{"formula": "Fe3SnSe2", "sg": "P63/mmc", "xc": "rVV10", "Hill-averaged shear modulus GH [GPa]": 19.96, "E_VRH [GPa]": 53.18, "elastic stiffness constant C11 [GPa]": 139.8, "elastic stiffness constant C12 [GPa]": 98.06, "elastic stiffness constant C13 [GPa]": 13.59, "elastic stiffness constant C33 [GPa]": 50.48}
{"formula": "LaAu", "sg": "Pnma", "xc": "PET-OMat-S (machine-learned potential)", "Hill-averaged shear modulus GH [GPa]": 17.79, "E_VRH [GPa]": 48.79, "Poisson's ratio (Voigt–Reuss–Hill average)": 0.371, "vL (polycrystal) [km s⁻¹]": 2.947, "shear sound speed (polycrystalline) [km s⁻¹]": 1.333, "Debye temperature (elastic) [K]": 147.6}
{"formula": "NiCu6Ge", "sg": "P-6m2", "xc": "SevenNet-l3i5 (machine-learned potential)", "Hill-averaged shear modulus GH [GPa]": 41.58, "E_VRH [GPa]": 115.0, "elastic stiffness constant C11 [GPa]": 220.3, "elastic stiffness constant C12 [GPa]": 148.3, "elastic stiffness constant C13 [GPa]": 122.0, "elastic stiffness constant C33 [GPa]": 246.1}
{"formula": "Yb3PbC", "sg": "Pm-3m", "xc": "SevenNet-0 (machine-learned potential)", "remark": "doubtful: the cell is unstable against strain in DFT", "Hill-averaged shear modulus GH [GPa]": 22.82, "E_VRH [GPa]": 56.84, "elastic stiffness constant C11 [GPa]": 71.96, "elastic stiffness constant C12 [GPa]": 19.81, "elastic stiffness constant C44 [GPa]": 20.88, "Poisson's ratio (Voigt–Reuss–Hill average)": 0.245}
{"formula": "zinc-blende CdS", "observed": "CdS (P63mc): Young's modulus 41 GPa (polycrystal, 298 K); CdS (hexagonal, P63mc): shear modulus 15 GPa (polycrystal, 293 K)", "xc": "PET-OMat-S (machine-learned potential)", "Hill-averaged shear modulus GH [GPa]": 18.48, "E_VRH [GPa]": 49.71, "elastic stiffness constant C11 [GPa]": 83.57, "elastic stiffness constant C12 [GPa]": 30.59, "elastic stiffness constant C13 [GPa]": 46.46, "elastic stiffness constant C33 [GPa]": 67.51}
{"formula": "AuCdGa2", "sg": "Cmcm", "xc": "PET-OMat-S (machine-learned potential)", "Hill-averaged shear modulus GH [GPa]": 11.41, "E_VRH [GPa]": 32.13, "Poisson's ratio (Voigt–Reuss–Hill average)": 0.409, "vL (polycrystal) [km s⁻¹]": 2.827, "shear sound speed (polycrystalline) [km s⁻¹]": 1.111, "Debye temperature (elastic) [K]": 137.7}
{"formula": "RbLiHgTe2", "sg": "I-4m2", "case": "on the lattice of CsLiHgTe2", "xc": "AM05", "Hill-averaged shear modulus GH [GPa]": 7.67, "E_VRH [GPa]": 19.86, "elastic stiffness constant C11 [GPa]": 41.86, "elastic stiffness constant C12 [GPa]": 1.93, "elastic stiffness constant C13 [GPa]": 7.90}
{"formula": "SrPdCu4", "sg": "P-6m2", "xc": "PET-MAD-S 1.6 (machine-learned potential)", "Hill-averaged shear modulus GH [GPa]": 37.53, "E_VRH [GPa]": 97.68, "elastic stiffness constant C11 [GPa]": 114.6, "elastic stiffness constant C12 [GPa]": 54.67, "elastic stiffness constant C13 [GPa]": 61.33, "elastic stiffness constant C33 [GPa]": 168.2}
{"formula": "La2NiGaO6", "sg": "C2/m", "case": "spins ferromagnetic", "xc": "DFT-PBEsol", "Hill-averaged shear modulus GH [GPa]": 47.19, "E_VRH [GPa]": 129.8, "highest spin moment of any atom [Bohr magnetons]": 0.741, "Poisson's ratio (Voigt–Reuss–Hill average)": 0.375, "vL (polycrystal) [km s⁻¹]": 5.679, "shear sound speed (polycrystalline) [km s⁻¹]": 2.541}
{"formula": "In6GaP2Sb5", "sg": "R3m", "xc": "MACE-MPA-0 (machine-learned potential)", "Hill-averaged shear modulus GH [GPa]": 18.64, "E_VRH [GPa]": 49.15, "elastic stiffness constant C11 [GPa]": 74.78, "elastic stiffness constant C12 [GPa]": 32.01, "elastic stiffness constant C13 [GPa]": 26.75, "elastic stiffness constant C33 [GPa]": 84.94}
{"formula": "LiBC4N4", "sg": "P-43m", "xc": "PET-OMAD-S+D3(BJ) (machine-learned potential)", "Hill-averaged shear modulus GH [GPa]": 2.09, "E_VRH [GPa]": 6.13, "elastic stiffness constant C11 [GPa]": 32.57, "elastic stiffness constant C12 [GPa]": 32.12, "elastic stiffness constant C44 [GPa]": 5.93, "Poisson's ratio (Voigt–Reuss–Hill average)": 0.468}
{"formula": "RuPb2", "sg": "P4/mmm", "xc": "MACE-MPA-0 (machine-learned potential)", "Hill-averaged shear modulus GH [GPa]": 16.72, "E_VRH [GPa]": 45.55, "elastic stiffness constant C11 [GPa]": 121.9, "elastic stiffness constant C12 [GPa]": 36.75, "elastic stiffness constant C13 [GPa]": 22.62, "elastic stiffness constant C33 [GPa]": 94.08}
{"formula": "ZrTiAs2Se2", "sg": "C2/m", "xc": "PET-OMAD-S (machine-learned potential)", "Hill-averaged shear modulus GH [GPa]": 62.34, "E_VRH [GPa]": 153.2, "frequency of the highest optical mode at Γ in the computed cell [cm⁻¹]": 283.7, "total energy with respect to the Imm2-ordered phase [meV/atom]": 1.020, "Poisson's ratio (Voigt–Reuss–Hill average)": 0.229, "vL (polycrystal) [km s⁻¹]": 5.182}
{"formula": "LiFeHfZrO6", "sg": "R3", "xc": "PET-OMat-S (machine-learned potential)", "Hill-averaged shear modulus GH [GPa]": 58.69, "E_VRH [GPa]": 153.0, "elastic stiffness constant C11 [GPa]": 232.0, "elastic stiffness constant C12 [GPa]": 112.1, "elastic stiffness constant C13 [GPa]": 70.35, "elastic stiffness constant C33 [GPa]": 208.6}
{"formula": "Cu3PSe4", "sg": "I-42m", "xc": "DFT-PBEsol", "Hill-averaged shear modulus GH [GPa]": 28.33, "E_VRH [GPa]": 75.54, "elastic stiffness constant C11 [GPa]": 100.4, "elastic stiffness constant C12 [GPa]": 62.12, "elastic stiffness constant C13 [GPa]": 64.71, "elastic stiffness constant C33 [GPa]": 95.88}
{"formula": "rutile TiO2", "sg": "P42/mnm", "observed": "shear modulus 111.5 GPa (rutile, polycrystal, 298 K), Young's modulus 290 GPa (rutile), Poisson's ratio 0.28 (rutile)", "xc": "MACE-MPA-0 (machine-learned potential)", "Hill-averaged shear modulus GH [GPa]": 103.6, "E_VRH [GPa]": 264.8, "ΔE relative to Pbcn [meV/atom]": -5.78, "Poisson's ratio (Voigt–Reuss–Hill average)": 0.278}
{"formula": "ZnSiPBi", "sg": "Cc", "xc": "MACE-MPA-0 (machine-learned potential)", "Hill-averaged shear modulus GH [GPa]": 18.23, "E_VRH [GPa]": 49.66, "Poisson's ratio (Voigt–Reuss–Hill average)": 0.362, "vL (polycrystal) [km s⁻¹]": 3.866, "shear sound speed (polycrystalline) [km s⁻¹]": 1.798, "Debye temperature (elastic) [K]": 207.4}
{"formula": "WMoS4", "sg": "P-6m2", "xc": "rev-vdW-DF2", "Hill-averaged shear modulus GH [GPa]": 41.99, "E_VRH [GPa]": 101.7, "elastic stiffness constant C11 [GPa]": 233.4, "elastic stiffness constant C12 [GPa]": 54.68, "elastic stiffness constant C13 [GPa]": 10.88}
{"formula": "MgHfNi4", "sg": "F-43m", "xc": "SevenNet-l3i5 (machine-learned potential)", "Hill-averaged shear modulus GH [GPa]": 57.31, "E_VRH [GPa]": 155.6, "elastic stiffness constant C11 [GPa]": 239.6, "elastic stiffness constant C12 [GPa]": 152.7, "elastic stiffness constant C44 [GPa]": 68.96, "Poisson's ratio (Voigt–Reuss–Hill average)": 0.357}
{"formula": "FePdNi4", "sg": "C2/m", "xc": "MACE-MPA-0 (machine-learned potential)", "Hill-averaged shear modulus GH [GPa]": 85.32, "E_VRH [GPa]": 222.8, "Poisson's ratio (Voigt–Reuss–Hill average)": 0.306, "vL (polycrystal) [km s⁻¹]": 5.752, "shear sound speed (polycrystalline) [km s⁻¹]": 3.043, "Debye temperature (elastic) [K]": 443.2}
{"formula": "HfZrPtS6", "sg": "Cm", "case": "on the lattice of HfZrPtSe6", "xc": "r²SCAN+rVV10", "Hill-averaged shear modulus GH [GPa]": 14.00, "E_VRH [GPa]": 32.06, "Poisson's ratio (Voigt–Reuss–Hill average)": 0.145}
{"formula": "PtCo5Al6", "sg": "Cmmm", "xc": "SevenNet-l3i5 (machine-learned potential)", "Hill-averaged shear modulus GH [GPa]": 67.16, "E_VRH [GPa]": 179.9, "Poisson's ratio (Voigt–Reuss–Hill average)": 0.340, "vL (polycrystal) [km s⁻¹]": 6.097, "shear sound speed (polycrystalline) [km s⁻¹]": 3.006, "Debye temperature (elastic) [K]": 437.3}
{"formula": "Mg2TaO3", "sg": "P-3m1", "xc": "PET-OMat-S (machine-learned potential)", "Hill-averaged shear modulus GH [GPa]": 124.0, "E_VRH [GPa]": 304.3, "elastic stiffness constant C11 [GPa]": 349.6, "elastic stiffness constant C12 [GPa]": 141.3, "elastic stiffness constant C13 [GPa]": 72.25, "elastic stiffness constant C33 [GPa]": 400.4}
{"formula": "CrPd5Te", "sg": "P4/mmm", "xc": "MACE-MPA-0 (machine-learned potential)", "Hill-averaged shear modulus GH [GPa]": 42.96, "E_VRH [GPa]": 114.4, "Poisson's ratio (Voigt–Reuss–Hill average)": 0.332, "vL (polycrystal) [km s⁻¹]": 4.162, "shear sound speed (polycrystalline) [km s⁻¹]": 2.089, "Debye temperature (elastic) [K]": 270.5}